Calculated properties

With r2SCAN, we obtain for a Ga interstitial (Ga_i) in alpha-NbO2 (I4_1/a) (remark: with the framework broken) a binding energy of one added Ga atom of -2.75 eV.

Calculations on Cr on Zr's site in monoclinic ZrO2 (P21/c) with the study of a defect (r²SCAN, against HSE06's band edges) yield a defect's formation energy in mid-gap, under the growth that favours it of 0.82 eV.

With r2SCAN, we obtain for EuOBr (P4/nmm) a bulk modulus of 30 GPa.

Calculations on TaVO5 (Pnma) with G0W0 with spin-orbit coupling yield a calculated band gap of 3.97 eV.

With r2SCAN, we obtain for AuBe5-type ZrNi5 a volume of 12.2 Å³/atom.

Calculations on Mn2Fe3Co6Ge (Immm) with r2SCAN yield an energy of formation of -0.23 eV/atom.

Calculations on RbSH (P2_1/m) with r²SCAN+rVV10 yield an energy of formation of -0.92 eV/atom. When RbSH (R-3m) is measured, the formation enthalpy is -62.4 kcal/mol (298 K).

With HSE06, we obtain for CuBe2GaTe4 (I-42m) a calculated least direct gap of 2.33 eV and a calculated band gap with spin-orbit coupling of 1.35 eV.

Calculations on YCI (C2/m) with r²SCAN+D4 yield a shear modulus of 15 GPa and a Young's modulus of 37 GPa.

With HSE06, we obtain for Zn2Mn3O8 (P6_3mc) a volume of 10.2 Å³/atom.

With r2SCAN, we obtain for YAlC (P4/nmm) a volume of 16.8 Å³/atom.

Calculations on a neutral Pt monovacancy (VPt) in NiAs-type PtSn with PBEsol yield a change of the net moment by a vacancy of 0.00 μB.

Calculations on MgGeBr4 (P2/m) with r²SCAN+rVV10 yield a net moment of 0.00 μB/atom.

Calculations on Ca2NCl (R-3m) with r²SCAN+rVV10 yield a bulk modulus of 68 GPa.

With the study of doping limits (r²SCAN, against HSE06's band edges), we obtain for Ga5As3Te3 (Cm) a p-type doping limit above the valence-band top of 0.45 eV, a n-type doping limit below the conduction-band bottom of -0.14 eV and a lower doping limit of -0.14 eV.

Calculations on sulvanite (Cu3VS4) (temperature: 300, doping: 20) with r²SCAN's bands with HSE06's correction to the gap (without spin-orbit coupling) yield a calculated band gap of the bands used, negative for an overlap of 2.03 eV.

Calculations on Pb4GeTeS4 (R-3m) with HSE06 yield a calculated band gap of 0.57 eV.

With r²SCAN+rVV10, we obtain for NaSH (P2_1/m) a bulk modulus of 25 GPa.

With r2SCAN, we obtain for the (11-23) Cs2GeTe3O12 surface (R-3m) a surface energy of 1.17 J/m2.

Calculations on Ba8AuSb5 (I-4) with r²SCAN+rVV10 yield a density of 5.62 g/cm³, an energy above competing phases of 0 meV/atom and a cohesive energy of 3.80 eV/atom.

Calculations on the (023) surface of HfTa2N4 (Cmcm) with r2SCAN yield a work function of 3.93 eV.

Calculations on La3Rh4Ge4 (Immm) with r2SCAN yield a bulk modulus of 119 GPa.

With r2SCAN, we obtain for Na2GeOS2 (Cmc2_1) a flatness of the equilibrium shape of 1.758, a share of the equilibrium shape on its main form of face of 42 %, a mean surface energy of the equilibrium shape of 0.28 J/m² and a formation energy of a 5 nm particle of -1.280 eV per atom.

With r²SCAN+U, we obtain for CaVP2O7 (P-1) a net moment of 0.00 μB/atom.

With the study of adsorption in BEEF-vdW (on RPBE's structures), we obtain for the (110) Heusler AgAuZn2 surface a spread of the adsorption energy of OH over BEEF-vdW's ensemble of 0.32 eV, a spread of the adsorption energy of Cl over BEEF-vdW's ensemble of 0.27 eV and a spread of the adsorption energy of Cl less that of OH over BEEF-vdW's ensemble of 0.14 eV.

With r2SCAN, we obtain for Ni2Pt3 (I4/mmm) a calculated band gap of 0.00 eV.

Calculations on the (001) NaPH2 surface (C2/c) with r²SCAN+rVV10 yield a surface energy of 0.24 J/m2.

Calculations on the (110) chalcopyrite CuBSe2 surface with r²SCAN+rVV10 yield a semilocal electron affinity of 3.25 eV and a semilocal ionisation energy of 4.90 eV.

With r2SCAN, we obtain for the (001) RbSn3As3 surface (Pnma) (remark: on (001), next to Rb and Sn) a barrier to splitting adsorbed H2 in r2SCAN of 1.55 eV, a barrier to splitting gaseous H2 in r2SCAN of 1.492 eV and a transition-state energy for splitting H2 in r2SCAN of 1.49 eV.

With HSE06, we obtain for Ba2PbO3 (P-1) a calculated least direct gap of 3.72 eV and a calculated band gap with spin-orbit coupling of 3.61 eV.

With r2SCAN, we obtain for the (110) YCu5Al7 surface (Imm2) a surface energy of 1.49 J/m2.

With r²SCAN+rVV10, we obtain for layered perovskite Sr2MoO4 (I4/mmm) a share of the equilibrium shape on {001} of 32.6 %.